DFT results

Q: What does PBEsol on HSE06 geometries give for the point defect Fe_Al in α-Al₂O₃ (charge +2, spin 3/2, about C3 symmetry, nucleus: Al with 6 O at 1.82 to 2.03 Å, 2.84 Å from the atom with the most spin, mean of 3 alike) (remark: the isotropic part lacks core polarization)?
A: The ²⁷Al Fermi contact coupling A_iso is 3.25 MHz and the ²⁷Al anisotropic hyperfine constant b (A∥ = a + 2b) is 1.05 MHz.